Computed values

Within r2SCAN+rVV10//rev-vdW-DF2, gaseous Bi2Br6 in the saturated vapor over solid BiBr3 (layered C2/m phase, primitive cell with Z = 2) (remark: the same calculation in rev-vdW-DF2 missed its lab check on differences between like compounds; melting and decomposition are ignored) is found to have a mole fraction in the saturated vapor at a total pressure of 1 Torr of 2.4e-05. gaseous AlC6H20PSi2 in the saturated vapor over solid Al3(C6H18PSi2)3H6 (C6H18PSi2 has SMILES C[Si](C)(C)[P-][Si](C)(C)C) (molecular crystal, space group P63) was studied in PBE0-D4//rev-vdW-DF2 (remark: the same calculation in rev-vdW-DF2 missed its lab check on differences between like compounds; melting and decomposition are ignored; this method overstates metal-organics' vapor pressures, on average over tenfold), where its mole fraction in the saturated vapor at a total pressure of 1 Torr equals 3.4e-07. Within PBE0-D4//rev-vdW-DF2, gaseous AlC19H38N3O in the saturated vapor over solid Al2(C17H32N3)2(OMe)2(Me)2 (C17H32N3 has SMILES CCN(CC)C(=NC1CCCCC1)[N-]C1CCCCC1) (molecular crystal, space group C2/c, 2 formula units per primitive cell) (remark: the same calculation in rev-vdW-DF2 missed its lab check on differences between like compounds; melting and decomposition are ignored; this method overstates metal-organics' vapor pressures, on average over tenfold) is found to have a mole fraction in the saturated vapor at a total pressure of 1 Torr of 0.70. gaseous InC9H23N2O in the saturated vapor over solid In2(C7H17N2O)2(Me)4 (C7H17N2O has SMILES CN(C)CC([O-])CN(C)C) (molecular crystal, sp. gr. P-1, primitive cell with 1 formula unit, fully ordered model (real crystal disordered)) was studied in PBE0-D4//rev-vdW-DF2 (remark: the same calculation in rev-vdW-DF2 missed its lab check on differences between like compounds; melting and decomposition are ignored; this method overstates metal-organics' vapor pressures, on average over tenfold; a very soft mode may overstate the entropy and pressure), where its mole fraction in the saturated vapor at a total pressure of 1 Torr equals 0.0015. gaseous V2(OiPr)8 in the saturated vapor over solid V2(OiPr)8 (P-1 molecular crystal with 1 formula unit in the primitive unit cell) was studied in r2SCAN+rVV10//rev-vdW-DF2 (remark: the same calculation in rev-vdW-DF2 missed its lab check on differences between like compounds; melting and decomposition are ignored), where its mole fraction in the saturated vapor at a total pressure of 1 Torr equals 1.9e-05. gaseous Hf2(C6H15NSi)2(NMe2)4 in the saturated vapor over solid Hf2(C6H15NSi)2(NMe2)4 (C6H15NSi has SMILES CC(C)(C)[Si](C)(C)[N-2]) (crystalline molecular solid, P21/c symmetry, primitive-cell Z = 2) was studied in PBE0-D4//rev-vdW-DF2 (remark: the same calculation in rev-vdW-DF2 missed its lab check on differences between like compounds; melting and decomposition are ignored; this method overstates metal-organics' vapor pressures, on average over tenfold), where its mole fraction in the saturated vapor at a total pressure of 1 Torr equals 1. Within rev-vdW-DF2, gaseous Pt2(CO)2Cl4 in the saturated vapor over solid Pt2(CO)2Cl4 (molecular crystal, space group P42/m, 2 formula units per primitive cell) (remark: this method missed its lab check on differences between like compounds; melting and decomposition are ignored; this method overstates metal-organics' vapor pressures, on average over tenfold; this functional's sublimation energies depend on the pseudopotentials) is found to have a mole fraction in the saturated vapor at a total pressure of 1 Torr of 1. gaseous Mg2(C8H11N2)2(tBu)2 in the saturated vapor over solid Mg2(C8H11N2)2(tBu)2 (C8H11N2 has SMILES CC(C)N=Cc1ccc[n-]1) (P-1 molecular crystal with 1 formula unit in the primitive unit cell) was studied in r2SCAN+rVV10//rev-vdW-DF2 (remark: the same calculation in rev-vdW-DF2 missed its lab check on differences between like compounds; melting and decomposition are ignored), where its mole fraction in the saturated vapor at a total pressure of 1 Torr equals 0.24.